reaction Ir(MeCp)(chd)* → Ir(cyclo[CH2CHCHCHCHCH])(MeCp)* + H* on Ir(111) precovered with 7.4 O per nm², 1.61 nm² cell, chd: 1,3-cyclohexadiene by rev-vdW-DF2 (remark: this method missed its lab check on clean surfaces' barriers) -> change in apparent activation energy relative to the clean surface, both measured from the gas phase -0.09 eV
one Cl atom replacing one O atom in amorphous In-Ga-Zn oxide (In:Ga:Zn atomic ratio 10:1:1), charge -1, as a chloride ion, with two electrons trapped near it, with Cl bonded to In at 2.48 Å, In at 2.63 Å, In at 2.66 Å by DFT-r2SCAN (remark: a learned potential made the glass; in a larger cell the conduction band may take its electrons) -> highest harmonic vibrational frequency of the defect atoms (host fixed) 288 1/cm, Bader effective charge of that Cl -0.65 e
TiC (Fm-3m), randomly placed Cl atoms on C sites, 12.0 per 100 lattice sites, or 24% of the C sites by DFT-PBEsol -> atomic RMSD from ideal lattice sites 0.21 Å, largest principal strain against the perfect crystal at equal volume (in any cell, uncertain by up to 2 points) 0.7 %
a-InGaZnO4 (cooled at 3 K/ps) with interstitial F, fluoride when the charge is -1, F bridging Ga, Zn and Zn at 2.08, 2.15 and 2.17 Å respectively, Fermi level at the CB minimum, chemical potential set by ½F2 by HISS (remark: a learned potential made the glass; not checked against measurements; one site in one model) -> formation energy in charge state -1 -3.73 eV
wurtzite ZnO with Li on 25% of the cation sites and Sc on 25% of the cation sites, stress-free, one quasi-random Zn24Li12Sc12O48 cell, single domain by DFT-PBEsol (remark: not checked against measurements) -> stiffness matrix element C11 144 GPa, stiffness matrix element C12 94 GPa, stiffness matrix element C13 92 GPa, stiffness matrix element C33 100 GPa, stiffness matrix element C44 48 GPa
splitting of Al(C2H5)3F* into Al(C2H5)2F* and C2H5* on Al-terminated γ-TiAl(110) by RPBE//rev-vdW-DF2 (remark: this method puts whole depositions too far uphill) -> ΔE_rxn (species adsorbed separately) -0.17 eV
Cl at an interstitial site in amorphous In-Ga-Zn oxide (In:Ga:Zn = 1:4:1 at. ratio), form at this site for q = -1: chloride ion, bonds: Cl–Zn 2.33 Å and Cl–In 2.71 Å, EC − EF = 0 eV, reference: ½Cl2 by DFT-HSE06 (remark: a learned potential made the glass; not checked against measurements; one site in one model) -> formation energy in charge state -1 -1.10 eV
O-site N in amorphous Ga-Zn mixed oxide ([Ga]:[Zn] = 1:5), O site with Ga–O = 1.84 Å and Zn–O = 1.96, 2.06, 2.15 Å before defect formation by DD-PBE0 (remark: a learned potential made the glass; not checked against measurements, and a related check on crystals missed; a single hole may be bound too weakly; one site in one model) -> effective correlation energy U 0.09 eV